First-principles data

EAM (force field) run on TiTaMoCo [F-43m] finished: speed of sound (longitudinal, polycrystalline) = 4.726 km s⁻¹, transverse sound velocity vt of the polycrystalline aggregate = 2.204 km s⁻¹, Debye temperature from elastic constants = 295.5 K